DFT results

Within optB88-vdW//rev-vdW-DF2, the dissociation of adsorbed CH3NCH into adsorbed CH3N and CH on the Si-terminated CoSi2(111) surface (remark: not checked against measurements) is found to have a reaction energy with each species adsorbed separately of 1.10 eV.

a neutral F atom interacting with a neutral Cl atom in vacuum (lowest electronic state found, spin-unrestricted) was studied in scalar-relativistic r2SCAN, where its net number of unpaired electrons at 1 Å equals 0.00, its net number of unpaired electrons at 1.1 Å equals 0.00, its net number of unpaired electrons at 1.2 Å equals 0.00, its net number of unpaired electrons at 1.3 Å equals 0.00, its net number of unpaired electrons at 1.4 Å equals 0.00 and its net number of unpaired electrons at 1.5 Å equals 0.00.

Within r2SCAN+rVV10, trimethylaluminium adsorbed on non-crystalline Si3N4 with 4.3 surface NH2 and 4.3 surface NH per square nanometer (1.16 nm² cell) (remark: one patch of a glass that a learned potential made; the slab has a lower form) is found to have a supercell dipole moment change due to adsorption, positive when the positive end points to the vacuum of -0.60 e Å, a ZPVE contribution to the adsorption energy of 0.12 eV and a ΔS_ads (harmonic, 250 °C, 1 bar) of -205 J/(mol K).

The reaction O-H* + MoF6 → O-MoF5* + HF at a full inhibitor layer of bis(dimethylamino)dimethylsilane (bound by SiMe2(NMe2)2 + H* → SiC4H12N* + C2H7N; 2.1 per nm²), less one molecule per cell, on a-SiO2 with an OH site density of 4.1 sites/nm² (1.45 nm² cell) was studied in r2SCAN+rVV10 (remark: one patch of a glass that a learned potential made; the reference layer relaxed to a lower form; the slab has a lower form), where its Bader charge of the reacting O atom at the transition state equals -1.41 e, its Bader charge of the reacting H atom at the transition state equals 0.71 e, its Bader charge of the reacting Mo atom at the transition state equals 3.02 e and its Bader charge of the reacting F atom at the transition state equals -0.71 e.

Be-substituted wurtzite ZnO (8.33% cation-site substitution) ((0001) film at -1% biaxial strain, one quasi-random Zn44Be4O48 cell) was studied in PBEsol (remark: not checked against measurements), where its cell parameter a equals 3.150 Å and its c-axis lattice constant equals 5.189 Å.

Within r2SCAN, an O atom (neighbours Zn at 1.96 Å (which has 3 O), Zn at 2.00 Å (3 O), Zn at 2.08 Å (4 O), In at 2.46 Å (6 O), In at 2.63 Å (6 O); 2.84 Å from the defect) with the most spin in its sphere at an O vacancy (charge +1; the missing O was bonded to 4 Zn; nearest metals Zn at 1.8 Å, Zn at 1.9 Å, Zn at 2.0 Å, Zn at 2.5 Å and Zn at 3.2 Å) in amorphous InZnO_x (In/Zn = 1/5) (remark: not checked against measurements; a learned potential made the glass; this form is never the stable one in HSE06) is found to have a Fermi contact coupling A_iso of ¹⁷O of -57.9 MHz, a smallest-magnitude principal component of the oxygen-17 hyperfine interaction of -40.2 MHz, a principal ¹⁷O hyperfine coupling constant of intermediate magnitude of -40.5 MHz and a ¹⁷O hyperfine tensor eigenvalue of greatest magnitude of -92.8 MHz.

a Si dangling bond (backed by two Ge and one O) with P in place of the Si near the interface of HfO2/SiO2 on Si0.75Ge0.25(001) strained to Si (0.4 Å into the Si0.75Ge0.25 from interface 4, the lower (001) face of Si0.75Ge0.25 against SiO2) was studied in r2SCAN (remark: one site in one model; shallow levels aren't counted), where its equilibrium defect charge state across the full band gap of Si0.75Ge0.25 equals 0.00 e.

Within r2SCAN, a vacancy of Zr next to interstitial H in HfZrO4 (Pc) (polar orthorhombic phase, Hf and Zr in alternate (001) planes, charge -3, atom: O with 2 Hf at 2.06 to 2.09 Å and 1 Zr at 2.13 Å, 2.3 Å from the defect) is found to have a ground-state q_Bader(O) of -1.27 e and a change in O Bader charge relative to the perfect crystal of 0.07 e.

The open [11-2] step on the (111) surface of Rh (Fm-3m, No. 225) (unreconstructed, one layer high, from the vicinal (132) surface with terraces 5.3 Å wide, for the Rh atom with 9 neighbours within 3.20 Å) was studied in PBEsol, where its displacement Δz from the ideal bulk site along the outward normal of the vicinal surface equals -0.05 Å, its average bond length change relative to bulk equals -1.1 % and its occupied d-band center relative to the Fermi level equals -2.62 eV.

An indium vacancy (V_In) in ZB InP (in its lowest form at each charge) was studied in DD-r2SCAN, where its relaxation volume of the defect with charge -2, electron chemical potential at the VBM equals -15.9 Å3, its defect relaxation volume in charge state -2 at EF = E_CBM equals -44.0 Å3, its linear strain dependence of the formation energy under in-plane biaxial tension on (001), defect charge -2, Fermi level pinned at the valence band edge equals 64 meV/%, its strain derivative of the defect formation energy for uniaxial stress along [110] (tensile strain positive), charge state -2, EF at the VBM, minimum over defect orientations equals 18 meV/% and its max. dE_f/dε over orientations (uniaxial stress ∥ [110], tensile ε > 0, q = -2, EF = E_VBM) equals 46 meV/%.

a neutral O atom interacting with a neutral Bi atom in vacuum (lowest electronic state found, relative to the separate atoms) was studied in scalar-relativistic MP2 (remark: not checked against measurements), where its interaction energy ΔE_int at 0.3 Å equals 4210.0 eV, its interaction energy ΔE_int at 0.35 Å equals 2848.1 eV, its interaction energy ΔE_int at 0.4 Å equals 2004.1 eV, its interaction energy ΔE_int at 0.45 Å equals 1449.8 eV, its interaction energy ΔE_int at 0.5 Å equals 1066.8 eV and its interaction energy ΔE_int at 0.6 Å equals 598.8 eV.

Within rev-vdW-DF2, the reaction Ta(C2H5)Br4* → TaBr4* + C2H5* on Al-terminated Al3Ta(110) (remark: the barrier may be too low, as DFT didn't follow the whole path) is found to have a tantalum-carbon distance in the activated complex (bond being broken) of 3.25 Å, a ν_imag of the transition state (magnitude, slab frozen) of 39 cm-1, a net Bader charge on the adsorbate in the activated complex of -2.28 e and a ZPE correction to Ea,fwd of -0.04 eV.

An F atom (bonded to Hf of the surface) of reacted F2 (split into 2 × F (on Hf)) on fluorinated (-111) surface of monoclinic HfO2 with 18.3 F atoms per nm² (coverage 0.76 per nm²) was studied in PBEsol ΔSCF on r2SCAN+rVV10 geometries (remark: its lab check passed, but had no case like this; the surface is metastable, as it has a lower form; other products may be lower), where its F 1s binding energy (referenced to the vacuum level of the adsorbate-free surface, calibrated to one measured line) equals 692.28 eV.

Within scalar-relativistic LDA, a neutral Ca atom interacting with a neutral Ru atom in vacuum (lowest electronic state found, relative to the separate atoms) (remark: not checked against measurements) is found to have an interaction energy ΔE_int at 1.2 Å of 36.87 eV, an interaction energy ΔE_int at 1.3 Å of 20.72 eV, an interaction energy ΔE_int at 1.4 Å of 10.51 eV, an interaction energy ΔE_int at 1.5 Å of 4.237 eV, an interaction energy ΔE_int at 1.6 Å of 0.581 eV and an interaction energy ΔE_int at 1.8 Å of -2.236 eV.

Within LAK on r2SCAN geometries, a Ga atom (bonded to 4 O; to 5 O without the defect; 2.61 Å from the defect) at interstitial H (charge -1; as a hydroxyl; nearest metals Ga at 2.5 Å, Ga at 2.6 Å, Ga at 2.6 Å, In at 2.7 Å and Ga at 3.4 Å) in amorphous In-Ga-Zn oxide (In:Ga:Zn = 1:2:1) (remark: such values missed their lab check; a learned potential made the glass; metals trap two of the electrons, and in HSE06 such forms are almost never as stable as charge +1; includes a lasting rearrangement of the glass) is found to have a ⁷¹Ga QCC (C_Q) of 11.1 MHz.

a-WSi2 (melt-quenched) was studied in PBEsol (remark: not fully relaxed; a learned potential made the glass), where its closest W···W contact equals 2.59 Å, its shortest W–Si distance equals 2.36 Å and its closest Si···Si contact equals 2.26 Å.

the reaction SiIOCH(CH2N(CH3)2)(CH3)* → dmap* + SiI* on Ni/Si-terminated NiSi(111) (dmap: 1-dimethylamino-2-propoxide) was studied in r2SCAN+rVV10//rev-vdW-DF2 (remark: not checked against measurements), where its reaction energy with each species adsorbed separately equals -1.04 eV.

Within scalar-relativistic r2SCAN, a neutral Fe atom interacting with a neutral Ta atom in vacuum (lowest electronic state found, spin-unrestricted) is found to have a net number of unpaired electrons at 0.7 Å of 3, a net number of unpaired electrons at 0.8 Å of 1, a net number of unpaired electrons at 0.9 Å of 1, a net number of unpaired electrons at 1 Å of 1, a net number of unpaired electrons at 1.1 Å of 1 and a net number of unpaired electrons at 1.2 Å of 1.

Bis(diethylamino)silane adsorbed on bare Cu(111) slab (1.48 nm² cell) was studied in transition-state theory on rev-vdW-DF2//r2SCAN+rVV10 (remark: this method missed its lab check on desorption), where its activation energy for molecular desorption from the Arrhenius equation at 250 °C equals 1.17 eV, its log10 k_des (k_des in s⁻¹) for desorption of the intact molecule at 150 °C equals 6.0, its log10 k_des (k_des in s⁻¹) for desorption of the intact molecule at 250 °C equals 8.7, its log10 k_des (k_des in s⁻¹) for desorption of the intact molecule at 350 °C equals 10.5 and its log10 k_des (k_des in s⁻¹) for desorption of the intact molecule at 450 °C equals 11.8.

Within r2SCAN, an O atom (bonded to 1 In, 1 Ga and 1 Zn; to 2 In, 1 Ga and 1 Zn without the defect; 2.86 Å from the defect) at an O vacancy holding two H (charge 0; as two H on metals; the missing O was bonded to 2 In, 1 Ga and 1 Zn; nearest metals Zn at 1.9 Å, In at 2.2 Å, Ga at 2.3 Å, In at 2.6 Å and Zn at 3.1 Å) in amorphous 2:1:2 indium-gallium-zinc oxide (remark: such values missed their lab check; a learned potential made the glass; includes a lasting rearrangement of the glass) is found to have a NQCC C_Q for ¹⁷O of -2.22 MHz and an electric field gradient asymmetry parameter of 0.49.

Within PBEsol, tetragonal P42/nmc ZrO2 with Gd substituting 12.5% of the cation sites and F substituting 6.25% of the anion sites (stress-free, one quasi-random Zr28Gd4O60F4 cell) (remark: the same calculation in r2SCAN+rVV10 missed its lab check; the tetragonal cell is distorted, and is tetragonal only on average) is found to have a tr(ε^S)/3 (static, relative) of 42.1, an ε_min^S (static, smallest principal value) of 23.1, an intermediate principal value of the clamped static dielectric tensor of 49.3 and a greatest principal value of the static relative permittivity tensor at zero strain change of 53.9.

the reaction N(CH3)3* → CH3N(CH2)CH3* + H* on Ni(111) was studied in harmonic transition-state theory on rev-vdW-DF2 (remark: this method missed its lab check on barriers), where its log10(k1/s⁻¹), forward step, T = 200 °C equals 5.7, its log10(k1/s⁻¹), forward step, T = 300 °C equals 6.9, its log10(k1/s⁻¹), forward step, T = 400 °C equals 7.8, its log10 kb (s⁻¹ per site, unit coverages) at 300 °C equals 5.2 and its common logarithm of the reaction probability per molecule striking the surface from the gas at 300 °C equals -1.0.

Within ωB97M-V//ωB97X-D3(BJ), the gas-phase dissociation Hf(vinyl)Cl3 → Hf(vinyl)Cl2 + Cl (remark: not checked against measurements) is found to have an energy required to break the bond at T = 0 K of 5.24 eV.

the reaction BH2(NH3)(g) + e⁻ → BH(NH3)⁺(g) + H⁻(g) + e⁻ was studied in ωB97M-V//ωB97X-D3(BJ) (remark: not checked against measurements), where its thermochemical onset at 0 K equals 9.56 eV.